DFT results

| Compound | Space group | Case | Theory | Remark | Result |
|---|---|---|---|---|---|
| D019 WIr3 | P63/mmc | +6.75% shear strain between [11-20] and [1-100] | PET-OMat-S (machine-learned potential) | - | elastic strain energy 44.15 meV atom⁻¹; shear stress 14.84 GPa |
| TiTa7 | P4/mmm | +2% uniaxial strain along [001] | EAM (force field) | - | elastic strain energy 2.772 meV atom⁻¹; uniaxial stress (+ tensile, − compressive) 2.557 GPa |
| Lu<sub>6</sub>O<sub>3</sub>N<sub>2</sub> | C2/m | (100)-plane biaxial strain: +1.5%, cell clamped out of plane | DFT-r2SCAN | doubtful | elastic strain energy 7.173 meV atom⁻¹ |
| Mg<sub>14</sub>Si<sub>5</sub>O<sub>24</sub> | Pbam | +1% biaxial strain parallel to (001) | DFT-PBEsol | - | elastic strain energy 1.966 meV atom⁻¹; mean biaxial stress (tension positive) 3.167 GPa |
| MnTiVO<sub>4</sub> | Cm | +1.6% biaxial strain parallel to (010) | MACE-MPA-0 (machine-learned potential) | - | elastic strain energy 4.392 meV atom⁻¹; mean biaxial stress (tension positive) 3.836 GPa |
| Cs2UO2Cl4 | C2/m | +0.75% biaxial strain in the (001) plane | LDA+U | - | elastic strain energy 0.261 meV atom⁻¹; mean biaxial stress (tension positive) 0.211 GPa |
| ordered HfS<sub>0.5</sub>Se<sub>1.5</sub> | P3m1 | -1% biaxial strain parallel to (0001) | rev-vdW-DF2 | - | elastic strain energy 2.332 meV atom⁻¹; mean biaxial stress (tension positive) -1.506 GPa |
| PtBiSe | Pmn21 | +2.25% shear strain between [001] and [100] | PET-MAD-S 1.6 (machine-learned potential) | - | elastic strain energy 0.950 meV atom⁻¹; shear stress 0.576 GPa |